Simulation summary

Cl in dilute solid solution in cubic N8 Ta1 Ti7 in Fm-3m, No. 225 was studied in r2SCAN, where its solution energy of Cl on the N site equals 1.51 eV, its ΔH_sol(Cl on N site) at saturation equals 3.54 eV and its volume change per Cl atom substituting for N equals 11.7 Å³. Cl in dilute solid solution in rhombohedral N3 Sn2 Ti5 in R-3m, No. 166 was studied in r2SCAN, where its solution energy of Cl on the N site equals 0.21 eV, its ΔH_sol(Cl on N site) at saturation equals 2.61 eV and its volume change per Cl atom substituting for N equals 13.2 Å³. Within r2SCAN, Cl in dilute solid solution in δ′-NbN in P63/mmc, No. 194 is found to have a solution energy of Cl on the N site of 3.53 eV, a ΔH_sol(Cl on N site) at saturation of 5.51 eV and a volume change per Cl atom substituting for N of 10.7 Å³.